Within r²SCAN+rVV10, a near-interface V_O–N complex for a-Al$_2$O$_3$ on SnO(001) (2.7 Å into the SnO from interface 1) (remark: one site in one model; shallow levels aren't counted) is found to have a stable charge across the gap of SnO of -1 e.

A surface W atom (bonded to 10 W, and to C of the adsorbate; level with the adsorbate-free surface's top heavy atom; one of 2 alike) beside the adsorbed product of the step CoCp2 → Co(C5H5)* + C5H5* on clean (110) surface of tungsten (coverage 0.88 per nm²) was studied in r²SCAN+rVV10 (remark: the product may have lower forms), where its shortest bond length W-W equals 2.64 Å, its longest bond length W-W equals 3.22 Å and its bond length W-C (to the adsorbate) equals 2.38 Å.

Within RPBE, LiO$_3$Ta in R3c (LiNbO3-type structure, in biaxial tension in (0001), equal strains in the plane, free along its normal) (remark: the structure may change to another form before the highest stress; past the first instability in r2SCAN) is found to have a mean in-plane true stress (at 24% biaxial strain) of 19.5 GPa.

Within DFT-r2SCAN, a Zn atom (neighbours O at 1.94, 1.96 and 2.10 Å; H at 1.57 Å; nearest metal Zn at 2.82 Å; 1.57 Å from the defect) at an O vacancy with one H 4.1 Å away (charge -1; as H on metal; the missing O was bonded to 1 In and 3 Zn; the metals nearest to the vacant site are In at 1.4 Å, Zn at 1.8 Å, Zn at 2.1 Å, Zn at 2.7 Å and Zn at 3.3 Å) in a-InZnO (In:Zn = 1:3) (remark: such values missed their lab check; a learned potential made the glass; it may ionize in a larger cell; metals trap two of the electrons, and in HSE06 such forms are almost never as stable as charge +1; the sign means little, as η is near 1) is found to have a quadrupole coupling C_Q of ⁶⁷Zn of 26.1 MHz and a field-gradient asymmetry η of 1.

Within RPBE//rev-vdW-DF2, CH$_2$CO* → CH$_2$* + CO* on Rh(100) is found to have an activation barrier from the adsorbed reactant of 0.39 eV and an energy of the transition state relative to the gas-phase reactant of -0.84 eV.

Within r²SCAN-D4/SMD//B3LYP-D4, Ti–O bond cleavage in TiF$_3$-OTi(OH)$_3$ (a cluster model of TiO$_2$) by H$_3$PO$_4$ in aqueous solution (3 further explicit waters, etchant at 1 mol/L, a path on which the metal first binds the new group) (remark: this method missed its lab check; includes the metal's uptake of water; the metal may hold too few waters; forms with a further bridge, which can be much lower, were left out) is found to have a Gibbs energy of the reactant complex relative to the separated reactants (25 °C) of -45.0 kJ/mol, a Gibbs energy of the first transition state relative to the separated reactants (Ti-O forms, 25 °C) of -24.9 kJ/mol, a Gibbs energy of the first intermediate relative to the separated reactants (with the bond whole and a new group other than water on the metal, 25 °C) of -63.8 kJ/mol, a Gibbs energy of the second transition state relative to the separated reactants (H transfer, 25 °C) of -43.5 kJ/mol, a Gibbs energy of the second intermediate relative to the separated reactants (with the bond whole and a new group other than water on the metal, 25 °C) of -49.2 kJ/mol and a Gibbs energy of the third transition state relative to the separated reactants (Ti-O breaks, 25 °C) of -18.1 kJ/mol.

Within DD-PBE0 on HSE06 geometries, a complex of a substitutional Zn impurity at the Ga site and a P-site vacancy (Zn$_{\mathrm{Ga}}$–V$_{\mathrm{P}}$) in GaP (charge +1, spin 1/2, about C3v symmetry, nucleus: Ga with 3 P at 2.32 Å, with the most spin, mean of 3 alike) (remark: this charge is never the stable one) is found to have a net spin on the atom (in its Voronoi cell) of 0.201 electrons.

a single Y interstitial in amorphous SiO$_2$ containing one OH group for every six Si atoms (charge 0, mean over cells' lowest sites) was studied in DFT-r2SCAN (remark: this method missed its lab check; the glass is a bond-switching model), where its distance from Y to its nearest atom equals 2.09 Å.

A Ta atom (in C8H23N4Ta; bonded to 4 N, and to O of the surface) of the adsorbed product of the step O-Ta(NMe2)4* + H → O-Ta(NMe2)3(NMeCH2)* + H2 (earlier: Ta(NMe2)5 binds at O-H and loses NMe2 as HNMe2) on α-cristobalite SiO2(101) with 4.9 single silanols per nm² (coverage 0.61 per nm²) was studied in r²SCAN ΔSCF on r²SCAN+rVV10 geometries (remark: its lab check passed, but had no case like this; its calibration, in a metal, may not carry over; the product may have lower forms; less sure for a transition metal in a compound), where its core-level Ta 4f7/2 binding energy (from the vacuum level of the adsorbate-free surface, calibrated to one measured line) equals 29.78 eV.

surface reaction Ti(CH$_3$)Cl$_3$* → TiCl$_3$* + CH$_3$* over Si-terminated C54-phase TiSi$_2$(111) pre-covered by 5.9 I atoms per square nanometre (1.36 nm² cell) was studied in optB88-vdW//rev-vdW-DF2 (remark: the same calculation in rev-vdW-DF2 missed its lab check on clean surfaces' barriers; an adsorbed state may be short-lived; the layer has a lower arrangement that the search missed; only an estimate, as no saddle converged), where its activation barrier from the adsorbed reactant equals 0.51 eV.

Within DFT-PBEsol, CSi in F$\bar{4}$3m (under a constant hydrostatic pressure of 4 GPa, in tension along [100], other stresses relaxed, stress and strain counted from the hydrostatic state) (remark: not checked against measurements) is found to have an ideal tensile strength (first peak of the true stress) of 97.9 GPa and an engineering tensile strain at the peak stress of 32.5 %.

Within B2GP-PLYP-D3(BJ)//ωB97X-D3(BJ), the gas-phase dissociative ionization e⁻ + NbCl5(SMe2) → NbCl4(SMe2)⁺ + Cl + 2 e⁻ (remark: not checked against measurements) is found to have a thermochemical threshold energy at 0 K of 10.09 eV.

Within RPBE//r²SCAN+rVV10, the reaction Ga(C2H5)3(g) + NH2* → NH(Ga(C2H5)2)* + C2H6(g) (exchange with a surface group; the two bonds swap partners) at a surface In atom on otherwise clean (10$\bar{1}$0)-oriented InN surface (a neighbouring N bears H, 1.61 nm² cell) (remark: not checked against measurements; a higher saddle may lie on the way; other bonds change too; the surface rearranged as it relaxed) is found to have an activation barrier (from an intermediate) of 2.62 eV, a transition-state energy (relative to the separated reactants) of 1.24 eV, a reverse barrier (from an intermediate) of 2.01 eV and an overall barrier (largest rise from any state to a later one, desorption included) of 2.62 eV.

A Sn-site vacancy (V$_{\mathrm{Sn}}$) in rutile O$_2$Sn in P4$_2$/mnm (net spin 1 μB at charge -3 and 0 μB at charge -4) was studied in DFT-HSE06 (remark: an unsure charge correction; the carrier changes its orbital on the way; such barriers missed their lab check, and real ones can be far lower), where its classical capture barrier from the configuration-coordinate curves (electron capture at charge -3) equals 0.15 eV, its Marcus capture barrier (electron capture at charge -3) equals 0.12 eV and its Marcus capture barrier (hole capture at charge -4) equals 0.37 eV.

the gas-phase ion-pair formation e⁻ + SiH3(NsBu2) → SiH2(NsBu2)⁺ + H⁻ + e⁻ was studied in CCSD(T)//ωB97X-D3(BJ) (remark: not checked against measurements), where its thermochemical threshold energy at 0 K equals 8.98 eV.

Ru interstitial at the 90° Shockley partial dislocation in Si in Fd$\bar{3}$m (Burgers vector 1/6⟨112⟩, line along ⟨110⟩, glide plane (111), core structure: glide set, with the single-period reconstruction, one defect per 15.4 Å of line) was studied in DFT-r2SCAN (remark: this method missed its lab check), where its binding energy to the dislocation (positive if they attract, charge 0) equals 1.14 eV.

the aqueous cleavage of the Si-O bond of Si(CH$_2$Cl)(CH$_3$)$_2$-OSiH$_3$ (a cluster model of a silylated oxide or low-k film) by water (helped by H$_3$PO$_4$) (3 further explicit waters, etchant at 1 mol/L, direct path with no adduct) was studied in LC-ωPBE-D3(BJ)/SMD//B3LYP-D4 (remark: this method missed its lab check; the change with temperature is unreliable), where its log10 of the Eyring rate per bond in s⁻¹ (80 °C, 1 mol/L of etchant) equals -3.9 and its log10 of the Eyring rate per bond in s⁻¹ (160 °C, 1 mol/L of etchant) equals -2.7.

H$_2$O$_2$ oxidation of the Si-Si bond in SiH$_3$-SiH$_3$, a cluster model of silicon, in water (2 further explicit waters, etchant at 1 mol/L, multistep oxidation) was studied in LC-ωPBE-D3(BJ)/SMD//B3LYP-D4 (remark: this method missed its lab check), where its Gibbs energy barrier at 25 °C (largest rise from the reactants or any minimum reached first) equals 132.2 kJ/mol and its log10 of the Eyring rate per bond in s⁻¹ (25 °C, 1 mol/L of etchant) equals -10.4.

the reaction HCOOH* → COOH* + H* on Mo(110) precovered with 1.8 CH2CHCHCH2 per nm² (1.12 nm² cell) was studied in RPBE//rev-vdW-DF2 (remark: the layer has a lower arrangement that the search missed; the barrier may be too high, as the path starts above the reactants' lowest state), where its activation barrier from the adsorbed reactant equals 0.19 eV, its reverse activation barrier from the separately adsorbed products equals 0.86 eV and its energy of the transition state less that on the clean surface, both relative to the gas equals 0.04 eV.

Within DFT-r2SCAN, a vacancy of Y in cubic Y2O3 in Ia-3 (on the Y site with 6 O neighbours at a mean 2.28 Å, net spin 1 μB at charge -2 and 0 μB at charge -3) (remark: one charge is never the lowest (negative U)) is found to have a mass-weighted displacement ΔQ between the charge states (-2/-3) of 2.09 amu^½ Å and a largest displacement of an atom between the charge states (-2/-3) of 0.12 Å.

Sr on Hf's site next to a vacancy of O in HfO2 in Pca21 (charge +1, spin 1/2, on the O site with 3 Hf at a mean 2.10 Å, about C1 symmetry, nucleus: Sr with 7 O at 2.30 to 2.72 Å, part of the defect, 2.67 Å from the atom with the most spin) was studied in r²SCAN on HSE06 geometries (remark: this charge is never the stable one; the electron may be partly the host's own; the isotropic part lacks core polarization), where its isotropic ⁸⁷Sr hyperfine coupling a equals -2.96 MHz and its axial ⁸⁷Sr hyperfine coupling b (A∥ = a + 2b) equals -1.68 MHz.

A Si atom (bonded to 4 O) of intact adsorbed Si(OEt)4 on clean (111) surface of aluminum (coverage 0.91 per nm²) was studied in r²SCAN ΔSCF on r²SCAN+rVV10 geometries (remark: its lab check passed, but had no case like this; the hole is probably overscreened in this small cell), where its core-level Si 2p3/2 binding energy (from the Fermi level, calibrated to one measured line) equals 103.80 eV.

Within DFT-r2SCAN, Ar at the Σ3 (111)[1-10] symmetric tilt grain boundary in fcc Cu (one solute atom per 0.66 nm²) (remark: not checked against measurements) is found to have a free-surface segregation energy from a substitutional site in bulk Cu (negative if bound) (solute left where the cleavage finds it) of -5.17 eV.

Within DFT-HSE06, a substitutional Zn impurity at the Al site (Zn$_{\mathrm{Al}}$) in Al$_2$AsSb in P$\bar{4}$m2 (an ordered alloy, with the pure elements as reservoirs) (remark: not checked against measurements) is found to have a formation energy with Fermi level in mid gap of 0.63 eV, a most stable charge with Fermi level in mid gap of -1 e and a formation energy with Fermi level at valence band top (charge -1) of 1.30 eV.

Within r²SCAN+rVV10, 3.6 N atoms nm⁻² on initially bare CoSi$_2$(111) ending in a Si-Co-Si trilayer (1.10 nm² cell) (remark: a rebuilt layer, which a real surface needn't reach; from a provisional projection; this coverage is unstable against its neighbours, or a lower structure was missed) is found to have a mean N-Si ICOHP (added N bonded to 3 Si) of -7.48 eV and a mean N-Si bond order ICOBI (added N bonded to 3 Si) of 0.81.

Within PBEsol on r²SCAN geometries, Re migration by the vacancy mechanism in CuAl2 in I4/mcm (on Al's site, paired with a vacancy of Al, rich limits set by the pure elements or spontaneous vacancies, ignoring other compounds) (remark: the same calculation in r2SCAN missed its lab check; diffusion in real samples may be far faster) is found to have an activation energy of diffusion with equilibrium vacancies (Cu-rich) of 2.32 eV and an activation energy of diffusion with equilibrium vacancies (Al-rich) of 2.58 eV.

A Mn interstitial defect (Mn$_{\mathrm{i}}$) in zircon-type HfO$_4$Si was studied in r²SCAN with HSE06 band edges (remark: a lower state may be missing), where its highest stable charge equals 4 e and its lowest stable charge equals -3 e.

An O atom (bonded to 4 In; 2.84 Å from the defect) at an O vacancy (charge +2; the missing O was bonded to 4 In; nearest metals In at 2.1 Å, In at 2.3 Å, In at 2.6 Å, In at 2.7 Å and In at 3.3 Å) in amorphous In2O3 was studied in DFT-r2SCAN (remark: such values missed their lab check; a learned potential made the glass), where its quadrupole coupling C_Q of ¹⁷O equals -2.95 MHz and its field-gradient asymmetry η equals 0.58.

The reaction Si-Si + CH3OH → Si-OCH3 + H-Si of one molecule with one Si-Si bond in hydrogenated amorphous silicon, with 10% H (modelled as H12Si108) (lowest found in a search over such bonds) was studied in r²SCAN+rVV10 (remark: barely checked against measurements; a learned potential made the glass; some cells of the glass have a lower form; probably about 0.2 eV too low, to judge by coupled cluster on molecules), where its transition-state energy (relative to the free gas and the empty glass) equals 0.52 eV.

Within DFT-PBEsol, CuSbP$_2$Se$_6$ (monolayer, CuInP$_2$S$_6$-type) (in a form with no polar shift, on the polar form's lattice) (remark: not checked against measurements) is found to have an energy relative to the polar form of 41.01 meV per 10-atom cell.

A recoiling Mg atom in MgO in Fm-3m (bonded to 6 O, 184-atom cell at 0 K, kicked along [-1 -0.88 -0.23], 42° from pointing at a bonded neighbour, on a line that passes 0.6 Å from the Mg atom 2.9 Å ahead, one trajectory after a recoil of 74 eV) was studied in r²SCAN molecular dynamics, where its potential energy over the perfect crystal's (at 386.51 fs) equals 20.81 eV.

Within HSE06-D3(BJ)//r²SCAN+rVV10, the etch step (*As)2(*AsH)GaCl → the surface without it + GaCl(g) (GaCl leaving; once the site has reacted with 1 HCl) on bare GaAs(110) (1.35 nm² cell) (remark: not checked against measurements) is found to have a reaction energy (to the separated products) of 3.05 eV and a desorption energy of the gaseous product of 1.24 eV.